DFT results

LDA predicts that Sn2ZrS2Se4 (Cm, no. 8) (remark: doubtful: the gap is so narrow that the bands may be inverted) has an electron effective mass m* of 0.89 mₑ.
HISS predicts that Pb6Te3SeS2 (Pmmm, no. 47) (remark: doubtful) has an electron effective mass m* of 0.18 mₑ.
HSE06 predicts that MnMg2I6 (P-31m, no. 162) has an electron effective mass m* of 0.77 mₑ.
HSE12s predicts that CrSi2 (chromium disilicide) (Fddd, no. 70) has an electron effective mass m* of 0.45 mₑ. As measured, CrSi2 (C40, P6222) has an electron mass of 12 m_e (density-of-states).
rVV10 predicts that a sheet of Cu2TeBr6 (R-3) (1 layer) has an electron effective mass m* of 0.34 mₑ.
PBEsol+D3(BJ) predicts that InGaSe3 (C2/m) has an electron effective mass m* of 0.11 mₑ.
HLE16 gives In5P4As (I-4) an electron effective mass m* of 0.08 mₑ.
PBEsol+D3(BJ) gives ZnMg4STe2Se2 (P1, no. 1) an electron effective mass m* of 0.17 mₑ.
r2SCAN predicts that TlHfSe2Cl (P21/m) (remark: doubtful) has an electron effective mass m* of 0.75 mₑ.
r2SCAN predicts that a sheet of Bi2Sb2TeSe5 has an electron effective mass m* of 0.13 mₑ.
MVS predicts that B2CS (I-42d, no. 122) has an electron effective mass m* of 0.34 mₑ.
mBJ predicts that CdRbKSiS4 (I222, no. 23) has an electron effective mass m* of 0.49 mₑ.
OFR2 gives TlHgRbCl6 (P312, no. 149) an electron effective mass m* of 0.82 mₑ.
r2SCAN predicts that GaAl3In2P6 (Cm, no. 8) (remark: doubtful) has an electron effective mass m* of 0.26 mₑ.
rVV10 gives a sheet of HgCa2Br6 (C2/m, no. 12) (3 ML) an electron effective mass m* of 0.42 mₑ.
r2SCAN gives MgGeN2 (magnesium germanium nitride) (P21/c, no. 14) an electron effective mass m* of 0.26 mₑ.
WC gives Ca4PbBa3Te8 (I4/mmm, no. 139) an electron effective mass m* of 0.39 mₑ.
rVV10 predicts that a sheet of GeAs2 (germanium diarsenide) (Pbam, no. 55) (2 ML) has an electron effective mass m* of 0.13 mₑ.
HSE06+D3 gives a sheet of GaHgTeI (P3m1, no. 156) (1-layer) an electron effective mass m* of 0.14 mₑ.
r2SCAN predicts that MoFr2OCl5 (I4mm, no. 107) has an electron effective mass m* of 2.25 mₑ.
LDA gives ZnCaSrN2 (I4mm, no. 107) (remark: doubtful) an electron effective mass m* of 1.32 mₑ.
PBEsol gives ScF3 (scandium trifluoride) (Pm-3m, no. 221) (remark: doubtful) an electron effective mass m* of 1.55 mₑ.
r2SCAN+D3(BJ) gives Ca2MgO3 (P-3m1) an electron effective mass m* of 0.68 mₑ.
rev-vdW-DF2 predicts that stibnite antimony sulfide (Pnma, no. 62) has an electron effective mass m* of 0.44 mₑ.